* orthorhombic PtSi (space group Pnma), (001) surface, 9.0 Å film: PBEsol (remark: doubtful: it includes the strain energy of another functional's geometry) E_surf 1.74 J m-2
* A15 Nb3Al (space group Pm-3n): SCAN DOS near EF (about ±0.4 eV) 1.208 states/eV per atom
* ZnCd5W2N8 (space group P1): PET-OMat-S (machine-learned potential) transverse wave speed cT in a polycrystalline solid 2.283 km/s, θD from elastic constants 307.9 K
* monoclinic LaYTaNbO8 (space group No. 5): PBE volume 13.4 Å³/atom
* cubic Sn(111) (space group No. 225), 8.2 Å thick layer: LDA work function 3.79 eV [observed: Sn (β (white), I41/amd): work function = 4.42 eV (photoelectric)]
* AlN, (110)-oriented film, ca. 11 Å thick: rSCAN E_vac − E_VBM 5.88 eV
* monoclinic Sr2AlIn3S8 (space group No. 6): PBE mass per unit volume 3.639 g/cm^3, ⟨dNN⟩ 2.490 Å, lattice constant a 6.153 Å, b lattice parameter 10.72 Å, c lattice constant 6.255 Å, cell angle beta (conventional cell) 117.3 deg
* monoclinic GeSiN2O (space group No. 8), gallium atom occupying a silicon lattice site, 1 in every 6 substituted: LDA (remark: doubtful: the moment doesn't fit the electron count, so bands are partly filled on this k-mesh) total spin moment ms of the cell 0.890 μ_B, largest atomic spin magnetic moment 0.137 μ_B
* monoclinic Ga2O3(100), 6.1 Å thick layer: revPBE+D3(BJ) E_surf 0.90 J m-2
* Sb4Se3Te3 (space group C2/m): PET-OMAD-S (machine-learned potential) frequency of the lowest Γ-point optical mode (negative values denote imaginary frequencies) 28.48 cm⁻¹
* orthorhombic Cs2Rb (space group No. 69): PET-OMat-S (machine-learned potential) volume 108.1 Å³/atom
* Na3Ta2SbO9 (space group P-3m1): SevenNet-l3i5 (machine-learned potential) compression modulus 186 GPa
* L10 NiPd (space group No. 123): PBEsol elastic stiffness c12 127.8 GPa, elastic stiffness c13 182.6 GPa, elastic stiffness c33 261.7 GPa, elastic stiffness c44 123.5 GPa, largest atomic spin magnetic moment 0.801 μ_B, Poisson's ratio from the Hill-averaged bulk and shear moduli 0.326
* orthorhombic ZrP2(010) (space group No. 62), 7.0 Å thick layer: BLYP DOS near EF (about ±0.2 eV) 0.268 states/eV per atom
* orthorhombic HfZrNbN3(010) (space group No. 44), 8.9 Å thick layer: PBEsol E_surf 1.67 J m-2
* trigonal Cd2Be2S3Te (space group No. 156), neutral cadmium-on-beryllium antisite defect (site 1 of 2), 32 atoms per supercell, pure elements as reference: AM05 (remark: doubtful: it includes the strain energy of another functional's geometry) energy of formation -0.07 eV